compound	space group	case	functional	remark	result
BaZrFe4P4 (010)	C2/m, #12	3.8 Å slab	GGA-PBE	doubtful	mean distance to the nearest neighbour 2.318 Å; distance between the film's outermost nuclei 3.117 Å; shortest distance between two atoms 2.161 Å
WMoGeSi3 (110)	P4mm, #99	9.1 Å slab	GGA-PBEsol	-	mean distance to the nearest neighbour 2.534 Å; distance between the film's outermost nuclei 7.325 Å; shortest distance between two atoms 2.480 Å
Li3As	P6/mmm	(11-20) surface, 6.8 Å film	GGA-PBE	-	mean distance to the nearest neighbour 2.425 Å; distance between the film's outermost nuclei 4.782 Å; shortest distance between two atoms 2.402 Å
Mg2CdZnO4 (11-20)	R-3m, #166	7.7 Å slab	GGA-PBEsol	-	mean distance to the nearest neighbour 2.072 Å; distance between the film's outermost nuclei 6.396 Å; shortest distance between two atoms 1.985 Å
ScAlN2	P3m1	(11-20) surface, 5.0 Å film	GGA-PBE	-	mean distance to the nearest neighbour 1.899 Å; distance between the film's outermost nuclei 3.477 Å; shortest distance between two atoms 1.821 Å
Cu3Sn (0001)	P6_3/mmc, #194	8.4 Å slab	r2SCAN meta-GGA	-	mean distance to the nearest neighbour 2.600 Å; distance between the film's outermost nuclei 6.697 Å; shortest distance between two atoms 2.554 Å
HfTiSi4 (010)	Amm2, #38	3.6 Å slab	GGA-PBE	-	mean distance to the nearest neighbour 2.436 Å; distance between the film's outermost nuclei 4.705 Å; shortest distance between two atoms 2.345 Å
In	-	(001)-oriented slab, roughly 13 Å in thickness, outermost In sites occupied by Sb	GGA-PBE	-	mean distance to the nearest neighbour 3.181 Å; height between the outermost atoms 10.79 Å; distance from a replaced site to the nearest atom of the rest of the film 3.087 Å
Bi3SbS6	-	2D sheet	GGA-PBE	-	mean distance to the nearest neighbour 2.617 Å; height between the outermost atoms 5.393 Å; lattice constant a 3.997 Å; lattice constant b 10.65 Å; mean distance from Sb to its 3 nearest neighbours 2.625 Å; mean distance from Bi to its 3 nearest neighbours 2.678 Å
LaYS3 (11-20)	P3m1, #156	6.7 Å slab	GGA-PBEsol	-	mean distance to the nearest neighbour 2.647 Å; distance between the film's outermost nuclei 5.390 Å; shortest distance between two atoms 2.499 Å
FePtNi (11-20)	P3m1, #156	6.6 Å slab	GGA-PBEsol	-	mean distance to the nearest neighbour 2.427 Å; distance between the film's outermost nuclei 5.288 Å; shortest distance between two atoms 2.341 Å
CsFe2As2	I4/mmm	(101) surface, 10.8 Å film	GGA-PBEsol	-	mean distance to the nearest neighbour 2.529 Å; distance between the film's outermost nuclei 9.903 Å; shortest distance between two atoms 2.257 Å
InAlAsSb (11-20)	R3m, #160	6.6 Å slab	GGA-PBE	-	mean distance to the nearest neighbour 2.570 Å; distance between the film's outermost nuclei 4.934 Å; shortest distance between two atoms 2.440 Å
K (111)	Im-3m, #229	7.6 Å slab	GGA-PBE	-	mean distance to the nearest neighbour 4.472 Å; distance between the film's outermost nuclei 5.963 Å; shortest distance between two atoms 4.458 Å
chalcopyrite AgGaSe2 (110)	-	4.2 Å slab	GGA-PBEsol	-	mean distance to the nearest neighbour 2.405 Å; distance between the film's outermost nuclei 3.259 Å; shortest distance between two atoms 2.365 Å
PbSn3O4	P4mm, #99	2D sheet, 3 monolayers	PBE+D3(BJ)	-	mean distance to the nearest neighbour 2.242 Å; height between the outermost atoms 12.28 Å; mean spacing of the layers 4.913 Å